| compound | symmetry | system | method | remark | result |
|---|---|---|---|---|---|
| amorphous Al2O3 on β-Ga2O3(-201) | - | O atom (bonded to 2 Al at 1.82 to 1.90 Å and 2 Ga at 2.15 to 2.22 Å; 1.2 Å into the amorphous Al2O3 from the interface) in a stack | PBEsol ΔSCF on HSE06 geometries | atoms' shifts narrowly missed their lab check; one small model of the interface; the glass has partly ordered; includes this model's interface dipole | EB(O 1s) − mean EB(O 1s, β-Ga2O3 interior) 0.30 eV; initial-state part of the O 1s shift (relative to the mean line inside the β-Ga2O3) -0.07 eV; final-state (screening) part of the O 1s shift (relative to the mean line inside the β-Ga2O3) 0.37 eV |
| rhombohedral lanthanum aluminum oxide | #167 | oxygen vacancy next to the aluminum vacancy, charge -1, atom: O with 1 Al at 1.83 Å and 4 La at 2.39 to 2.76 Å, 2.0 Å from the defect | r2SCAN ΔSCF | such values missed their lab check | O 1s core-electron binding energy shift (ΔCEBE) relative to the pristine lattice -1.02 eV; O 1s initial-state CLS vs. defect-free bulk -0.79 eV; final-state contribution to the O 1s core-level shift relative to the perfect crystal -0.23 eV |
| clean (0001) surface of ruthenium | - | O atom (in Cl2MoO; bonded to Mo, and to Ru of the surface) of the adsorbed product of the step MoO2Cl2 → MoOCl2* + O*, coverage 0.99 per nm² | PBEsol ΔSCF on r2SCAN+rVV10 geometries | not checked against measurements; the product may have lower forms | O 1s core-level shift (CLS) from O bound to Mo in gas-phase MoO2Cl2 after conversion to the vacuum scale by adding the adsorbate-free surface's work function -2.90 eV |
| (101) face of alpha-cristobalite SiO2 carrying 4.9 hydroxyls per square nanometre as single silanols | - | O atom (in a molecule with no bond to the surface; bonded to H and C; donating an H bond to O) of intact adsorbed acetic acid, coverage 0.61 per nm² | PBEsol ΔSCF on r2SCAN+rVV10 geometries | not checked against measurements | binding-energy shift ΔEb of the O 1s photoemission peak, taking O attached to both H and C in gas-phase AcOH as zero -0.50 eV |
| a-Al2O3 (7.2 OH/nm²) | - | O atom (bonded to C, and to Al of the surface) of intact adsorbed HCOOH, coverage 0.90 per nm² | HSE06 ΔSCF on r2SCAN+rVV10 geometries | not checked against measurements; one small patch, and a learned potential made the glass; the surface is metastable, as it has a lower form; at best metastable, as a reacted form is lower | O 1s binding energy shift relative to O bonded to C in gas-phase HCOOH 0.01 eV |
| amorphous 2:1:3 indium-gallium-zinc oxide | - | O atom (neighbours Zn at 1.95 Å (which has 4 O), Zn at 2.02 Å (4 O), In at 2.14 Å (5 O), In at 2.35 Å (5 O)), defect-free, quenched sample 2 | LAK ΔSCF on r2SCAN geometries | not checked against measurements; a learned potential made the glass | O 1s chemical shift in binding energy, referenced to the average of all O sites in the defect-free film 0.36 eV |
| amorphous HfO2 on amorphous SiO2 | - | O atom (bonded to 3 Hf at 2.07 to 2.31 Å and 1 Ti at 2.67 Å; bonded to the added Ti; 1.6 Å into the amorphous HfO2 from the interface) at Ti on Hf's site (charge -4; spin moment 2 μB; at the interface) in a stack | r2SCAN ΔSCF on HSE06 geometries | atoms' shifts narrowly missed their lab check; one small model of the interface; the mean of any spin-split line; includes a wider rearrangement of the stack; atoms move off their sites | ΔBE(O 1s) vs. the interior mean of defect-free amorphous HfO2 -1.34 eV |
| Ga-Zn-O in the amorphous phase (Ga:Zn at. ratio 5:1) | - | O atom (neighbours Ga at 1.84 Å (which has 5 O), Ga at 1.84 Å (4 O), Ga at 2.07 Å (4 O); 2.46 Å from the defect) at an O vacancy holding one H (charge -1; as H on metal; the missing O was bonded to 3 Ga; nearest metals Ga at 1.5 Å, Ga at 1.7 Å, Ga at 1.9 Å, Ga at 3.3 Å and Ga at 3.5 Å) | HSE06 ΔSCF on r2SCAN geometries | not checked against measurements; a learned potential made the glass; metals trap two of the electrons, and in HSE06 such forms are almost never as stable as charge +1; without the cell's charged background, about 0.2 eV higher per unit of positive charge | O 1s chemical shift in binding energy, referenced to the average of all O sites in the defect-free film -0.38 eV |
| baddeleyite (zirconium oxide) | - | interstitial oxygen next to a germanium substitutional on zirconium, charge +2, on the O site with 3 Zr at 2.05 to 2.16 Å, atom: O with 1 O at 1.49 Å and 3 Zr at 2.31 to 2.74 Å, part of the defect | r2SCAN ΔSCF | such values missed their lab check | O 1s core-level binding energy shift relative to the average over O sites in the perfect crystal 2.35 eV; initial-state component of the O 1s XPS chemical shift, referenced to the mean of all oxygen sites in the defect-free crystal 2.34 eV; screening contribution to the O 1s binding-energy shift vs. the oxygen site average in the pristine crystal 0.01 eV |
| amorphous InGaZnO4 of low density (5.53 g/cm³) | - | O atom (neighbours Ga at 1.80 Å (which has 4 O), Zn at 1.95 Å (4 O), In at 2.08 Å (3 O); 1.72 Å from the defect) at an O vacancy (charge 0; the missing O was bonded to 3 In and 1 Ga; nearest metals In at 2.2 Å, Ga at 2.2 Å, In at 2.4 Å, In at 2.8 Å and In at 3.0 Å) | LAK ΔSCF on r2SCAN geometries | not checked against measurements; a learned potential made the glass | O 1s chemical shift in binding energy, referenced to the average of all O sites in the defect-free film 0.56 eV |
| In-Zn-O in the amorphous phase (In:Zn at. ratio 5:1) | - | O atom (of a hydroxyl; neighbours In at 2.13 Å (which has 6 O), In at 2.42 Å (5 O), In at 2.50 Å (6 O), In at 2.62 Å (5 O); H at 1.014 Å; 1.01 Å from the defect) at interstitial H (charge -1; as a hydroxyl; nearest metals In at 2.5 Å, In at 2.6 Å, In at 2.6 Å, In at 2.7 Å and In at 3.0 Å) | HSE06 ΔSCF on r2SCAN geometries | a learned potential made the glass; it may ionize in a larger cell; metals trap two of the electrons, and in HSE06 such forms are almost never as stable as charge +1; includes a lasting rearrangement of the glass; without the cell's charged background, about 0.2 eV higher per unit of positive charge | O 1s chemical shift in binding energy, referenced to the average of all O sites in the defect-free film 0.38 eV |
| monoclinic-phase HfO2(001) capacitor with Ti3AlC(001) electrodes | - | O atom (bonded to 3 Hf at 2.05 to 2.19 Å and 1 La at 2.55 Å; bonded to the added La; 4.2 Å into the monoclinic HfO2(001) from the electrode's outer plane) at La on Hf's site (2.8 Å into the monoclinic HfO2(001) from the electrode's outer plane) in a stack | LAK ΔSCF on r2SCAN geometries | atoms' shifts narrowly missed their lab check; one small model of the interface; the stack's own moments are left out; the shift's zero is unsure by a few tenths of an eV | O 1s binding energy shift referenced to the average in defect-free monoclinic HfO2(001) at 3–5.5 Å from the metal -0.12 eV |
| amorphous form of Ga2O3 | - | O atom (of those within 4 Å) whose 1s level changes most at an O vacancy (charge +2) | HSE06 ΔSCF on r2SCAN geometries | not checked against measurements; a learned potential made the glass; without the cell's charged background, about 0.2 eV higher per unit of positive charge; some sites aren't minima in HSE06; some sites include a lasting rearrangement of the glass | mean O 1s core-level binding-energy shift over 16 sites (relative to the O mean in the defect-free film) 0.43 eV; ΔBE(O 1s) relative to the O mean in the defect-free film (min of 16 sites) 0.01 eV; maximum ΔEB(O 1s) over 16 sites, referenced to the mean for O in the defect-free film 0.83 eV |
| amorphous Al2O3 film between (110)-oriented tungsten electrodes | - | O atom (bonded to 3 Al at 1.85 to 1.86 Å; 4.0 Å into the amorphous Al2O3 from the electrode's outer plane) in a stack | r2SCAN ΔSCF | atoms' shifts narrowly missed their lab check; one small model of the interface; the stack has a lower, rebuilt form; the shift's zero is unsure by a few tenths of an eV | O 1s BE shift (reference: mean peak position in amorphous Al2O3, 3–5.5 Å from the metal) -0.12 eV |
| amorphous 2:1:1 indium-gallium-zinc oxide | - | O atom (neighbours Ga at 1.88 Å (which has 3 O), Ga at 2.03 Å (5 O), Zn at 2.18 Å (3 O), In at 2.23 Å (5 O); 2.46 Å from the defect) at an O vacancy holding one H (charge -1; as H on metal; the missing O was bonded to 2 Ga and 1 Zn; nearest metals Ga at 1.7 Å, Ga at 1.9 Å, Zn at 2.4 Å, Ga at 2.6 Å and Ga at 3.7 Å) | HSE06 ΔSCF on r2SCAN geometries | not checked against measurements; a learned potential made the glass; the structure isn't a minimum in HSE06; metals trap two of the electrons, and in HSE06 such forms are almost never as stable as charge +1; without the cell's charged background, about 0.2 eV higher per unit of positive charge | O 1s chemical shift in binding energy, referenced to the average of all O sites in the defect-free film 0.64 eV |
| wurtzite zinc monoxide | #186 | zirconium substitutional on zinc, charge +2, atom: O with 1 Zr at 1.99 Å and 3 Zn at 2.08 Å, 2.0 Å from the defect | HSE06 ΔSCF on r2SCAN geometries | such values missed their lab check | O 1s core-electron binding energy shift (ΔCEBE) relative to the pristine lattice 1.62 eV |